DFT results

At the r²SCAN+SOC level, the Cd(Al) defect (4-fold site) in LaAl in #63 (x_Cd = 6.25%) shows a DOS near EF (about ±0.4 eV) of 0.611 states/eV per atom.
According to PET-OMat-S (machine-learned potential), BaCuCoF6 in #5 has a cell volume per atom of 16.2 Å³/atom.
According to HSE03+SOC, Mg3Au2In in P4/mmm (remark: doubtful) has a DOS near EF (about ±0.2 eV) of 0.301 states/eV per atom.
According to PBEsol+U, CsSmS2 in #194 has a DOS near EF (about ±0.4 eV) of 0.922 states/eV per atom, a spin polarization near the Fermi level of 59.19 % and a maximum site-projected spin moment of 5.241 μB.